Calculated properties

We ran DFT (PBEsol) on FeCoIn [P63/mmc] and found that its density of states within about 0.2 eV of the Fermi level is 0.856 states/eV per atom, its spin polarisation near the Fermi level is -37.29 % and its largest spin moment on one atom is 2.625 μB.

When a sheet of C3NH5I (on the lattice of C3NH5Br) is calculated with HSE06 hybrid DFT, the electron affinity is 2.46 eV.

We ran SevenNet-0 (machine-learned potential) on NbVRu3Si2 [R3m] (+3% biaxial strain in the (0001) plane) and found that its volume is 15.1 Å³/atom.

We ran DFT (PBEsol) on ZnMg3S4 [P-43m] and found that its volume is 24.8 Å³/atom.

When Nb3W4Mo [P4/mmm] is calculated with TPSS, the volume is 16.5 Å³/atom.

When Pb3H4Br2 [P-3m1] is calculated with HSE06 hybrid DFT (remark: doubtful: two programs disagree under PBEsol), the Poisson's ratio (Hill average) is 0.268.

When MgLi2SiS4 [I-42m] is calculated with HSE06 hybrid DFT, the formation energy is -1.26 eV/atom.

We ran r2SCAN+rVV10 on TaCr3Al2C2 [P3m1] and found that its formation energy is -0.18 eV/atom.

When Cs2Te3 [Cmc21] is calculated with AM05, the hole mass (harmonic mean over directions) is 1.151 m_e.

When Cs2UO4 [Cmmm] (+1% uniaxial strain along [100]) is calculated with HSE06 hybrid DFT, the volume is 27.0 Å³/atom.

We ran PET-MAD-S 1.6+D3(BJ) (machine-learned potential) on HfGe3O8 [P-1] (P-1 configuration, 41% heteroatomic pairs) and found that its volume is 9.8 Å³/atom.

When double perovskite Sr2AlNbO6 (+2.4% [111] uniaxial strain) is calculated with DFT (PBEsol), the volume is 11.9 Å³/atom.

We ran r2SCAN meta-GGA on CeAg3As2 [P-3m1] and found that its net magnetic moment is 0.16 μB/atom.

We ran DFT-LDA on Nb6GaGe [Pm-3] and found that its density of states within about 0.2 eV of the Fermi level is 1.431 states/eV per atom.

We ran r2SCAN meta-GGA on PtCo2Ni9 [P4/mmm] (pressurized to 4 GPa) and found that its lattice constant a is 3.553 Å, its lattice constant c is 10.33 Å, its density is 10.71 g/cm³, its mean distance to the nearest neighbour is 2.441 Å and its mean distance from the Pt site to its 12 nearest neighbours is 2.542 Å.

When Pb2P3O10 [Cm] is calculated with r2SCAN meta-GGA, the volume is 13.3 Å³/atom.